Computed values

Q: What does vdW-DF-cx give for ReO<sub>2</sub>F (space group #74)?
A: The net moment is 0.00 μB per atom.

Q: What does r²SCAN give for Ca4Hg3Zn4F18 (space group P-1)?
A: The net moment is 0.00 μB per atom.

Q: What does HSE give for YGaO3 (space group P63/mmc)?
A: The net moment is 0.00 μB per atom.

Q: What does r²SCAN+rVV10 give for BeLiKF<sub>4</sub> (space group #82)?
A: The net moment is 0.00 μB per atom.

Task: estimate the r²SCAN+rVV10 result for AuLi<sub>3</sub> (space group #225).
Answer: net moment 0.00 μB per atom

Task: estimate the HSE result for pyrite-type osmium(IV) sulfide (space group #205).
Answer: net moment 0.00 μB per atom

Q: What does r²SCAN+rVV10 give for BiNaRb<sub>2</sub>Cl<sub>6</sub> (space group #148)?
A: The net moment is 0.00 μB per atom.

Task: estimate the r²SCAN result for Y2PtP (space group P63/mmc).
Answer: net moment 0.00 μB per atom

Q: What does GGA-PBEsol give for ordered Ba<sub>0.5</sub>Sr<sub>0.5</sub>Sn<sub>0.75</sub>Si<sub>0.25</sub> (space group #44)?
A: The net moment is 0.00 μB per atom.

Task: estimate the r²SCAN+rVV10 result for HgPt<sub>2</sub>Te (space group #187).
Answer: net moment 0.00 μB per atom

Task: estimate the r²SCAN+U+rVV10 result for 2H-BaNiO3 (space group P63/mmc).
Answer: net moment 0.00 μB per atom

Q: What does r²SCAN give for LiMnB4 (space group P6/mmm) (remark: the magnetic order is undecided)?
A: The net moment is 0.00 μB per atom.

Q: What does r²SCAN+rVV10 give for WNaO<sub>2</sub>N (space group #26)?
A: The net moment is 0.00 μB per atom.

Q: What does r²SCAN give for NiWB<sub>2</sub> (space group #11)?
A: The net moment is 0.00 μB per atom.

Task: estimate the r²SCAN result for Os2BeAl (space group Fm-3m).
Answer: net moment 0.00 μB per atom

Task: estimate the r²SCAN+rVV10 result for rubidium dimolybdate (space group #40).
Answer: net moment 0.00 μB per atom